α-cristobalite SiO2(101) with 4.9 single silanols per nm², etch step (*O)3Ti(OH) + HF(g) → (*O)3TiF + H2O(g) (HF replacing OH; Ti in place of the reacting Si atom), 1.63 nm² cell by r²SCAN+rVV10 (remark: this method missed its lab check on barriers; a higher saddle may lie on the way; the saddle covers only a later part of the step) -> reaction barrier relative to the initial structure of the pathway 0.14 eV, transition-state energy relative to the separated reactants -0.97 eV, largest forward energy span between any two states of the reaction profile, including desorption 0.73 eV